With DFT (PBEsol), we obtain for a sheet of Ge2SSe3 (on the lattice of Sn2SSe3) a mean distance to the nearest neighbour of 2.552 Å, a height between the outermost atoms of 2.908 Å and a mean distance from the Ge site to its 6 nearest neighbours of 2.591 Å. Calculations on Ba2FeNbO6 [No. 225] with PBE+U yield a volume of 13.8 Å³ per atom. With DFT (PBEsol), we obtain for Co2Ni5 [Immm] (+2% uniaxial strain along [100]) a density of states within about 0.2 eV of the Fermi level of 1.303 states/eV per atom, a spin polarisation near the Fermi level of -75.09 %, a largest spin moment on one atom of 1.646 μB, an energy relative to the unstrained cell of 3.621 meV/atom and a uniaxial stress, positive in tension of 5.388 GPa. Calculations on Co2Pd [No. 71] (ε_biax = +1.5% in the (001) plane) with DFT (PBEsol) (remark: doubtful) yield an energy relative to the unstrained cell of 5.727 meV/atom.